With HSE06, we obtain for VPd5 (space group Cmmm) a lowest q = 0 optical phonon frequency ν_opt (minus sign if imaginary) of 112.8 cm-1.

With GGA-PBEsol, we obtain for As4 Cd2 Ge1 Sn1 (space group I4̄, no. 82) a lowest q = 0 optical phonon frequency ν_opt (minus sign if imaginary) of 40.51 cm-1.

With PET-OMAD-S (machine-learned potential), we obtain for Ir1 Mg1 Zn1 (space group I4mm, no. 107) a lowest q = 0 optical phonon frequency ν_opt (minus sign if imaginary) of 160.8 cm-1.

Calculations on Ge1 Pb2 S2 Se1 (space group I4/mmm, no. 139) with PET-MAD-S 1.6 (machine-learned potential) yield a lowest q = 0 optical phonon frequency ν_opt (minus sign if imaginary) of -112.2 cm-1.

With HSE06, we obtain for Ag1 Ba2 Cu3 O4 (space group C2/m, no. 12) (at 4.5 GPa) a lowest q = 0 optical phonon frequency ν_opt (minus sign if imaginary) of 37.10 cm-1.

Calculations on Co1 Hf2 V3 (space group R3̄m, no. 166) (+1% uniaxial strain along [11-20]) with r²SCAN yield a lowest q = 0 optical phonon frequency ν_opt (minus sign if imaginary) of 99.04 cm-1.

With HSE06, we obtain for CdZn3Se3Te (space group Cm) (+3% uniaxial strain along [001], other dimensions held) a lowest q = 0 optical phonon frequency ν_opt (minus sign if imaginary) of 37.94 cm-1.

Calculations on F3 H2 P1 (space group Cmcm, no. 63) (at 2 GPa) with rVV10 yield a lowest q = 0 optical phonon frequency ν_opt (minus sign if imaginary) of -42.72 cm-1.

Calculations on SnGe4Si (space group Imm2) (at 3 GPa) with SevenNet-l3i5 (machine-learned potential) yield a lowest q = 0 optical phonon frequency ν_opt (minus sign if imaginary) of 55.61 cm-1.

Calculations on SrRu2O6 (space group P-31m) with SevenNet-l3i5 (machine-learned potential) yield a lowest q = 0 optical phonon frequency ν_opt (minus sign if imaginary) of 107.6 cm-1.

With r²SCAN, we obtain for BeZnCd4Se6 (space group Cm) (on the lattice of BeZnCd4S6) a lowest q = 0 optical phonon frequency ν_opt (minus sign if imaginary) of 21.00 cm-1, an average electronic part of the relative permittivity of 6.267 and a mean long-wavelength refractive index of 2.503.

Calculations on Bi1 F1 K2 O3 (space group I4mm, no. 107) with GGA-PBEsol yield a lowest q = 0 optical phonon frequency ν_opt (minus sign if imaginary) of 97.17 cm-1.